DFT results

interstitial N in the subsurface of Al/Ni-terminated NiAl(110), weakest-bound N at 10.0 atoms/nm² (7/cell), most stable subsurface site at depth ≤ 2.15 Å, others still adsorbed
functional: rev-vdW-DF2
remark: this method missed its lab check on pure metals; the layer reconstructs the surface, and other reconstructions may be lower; reference state: metastable, as a structure with a displaced host atom lies over 1 eV lower
energy relative to N on the surface: 0.65 eV